{"compound": "Pt3Sn4 intermetallic", "space_group": "R-3m", "method": "SCAN", "density of electronic states g(E) within roughly 0.4 eV on either side of the Fermi level [states/eV per atom]": 0.307}
{"compound": "magnesium tin phosphide MgSnP", "system": "thin film exposing the (10-11) face, ~8 Å thick, indexed on the ordered crystal's axes", "method": "LDA", "density of electronic states g(E) within roughly 0.2 eV on either side of the Fermi level [states/eV per atom]": 0.465}
{"compound": "W2VGeSi5", "space_group": "I4mm", "system": "neutral Ge antisite on the Si site (site 3 of 5), 36-atom supercell, elemental reference states", "method": "r2SCAN", "formation energy E_f [eV]": 0.81}
{"compound": "Y2O3", "space_group": "C2/m", "method": "LDA", "me* [m₀]": 0.78}
{"compound": "Pb2SnS2Te", "space_group": "P-3m1", "method": "PET-OMat-S (machine-learned potential)", "E_form [eV atom⁻¹]": -0.44}
{"compound": "La4Co2Sn5 intermetallic", "space_group": "C2/m", "method": "PBEsol", "E_form [eV atom⁻¹]": -0.66}
{"compound": "Ti3Si5C8", "space_group": "Pm", "method": "vdW-DF", "calculated largest energy gap near the Fermi level [eV]": 1.244, "calculated HOMO-LUMO gap [eV]": 1.244}
{"compound": "SiGe2", "space_group": "C2221", "method": "GFN1-xTB (tight binding)", "incompressibility [GPa]": 60}